Crystal; Space group; Method; ΔE (vs. P3221 phase) [meV per atom]
rutile germania; P4₂/mnm; rigid-ion Morse (force field); -32.70